Calculated properties

When Ni₃IrPt₄ (I4/mmm) is calculated with DFT-r2SCAN, the modulus of rigidity is 108 GPa, the Young's modulus (Y) is 284 GPa, the Poisson ratio is 0.31, the ρ is 17.6 g cm⁻³, the bulk modulus under hydrostatic loading is 250 GPa and the AU is 0.39. When Na₃CeF₇ (Cm) is calculated with r²SCAN with spin–orbit coupling, the valence-band spin splitting is 4 meV and the spin-splitting energy ΔE (CB) is 5 meV. We ran r²SCAN+rVV10 on CsAgNpS3 (Cmcm) and found that its me* is 4.60 m₀. We ran DFT-r2SCAN on ScTa₄S₈ (P6₃/mmc) and found that its interband contribution to ε2 at 3 eV is 7.6 and its interband contribution to ε2 at 5 eV is 8.3.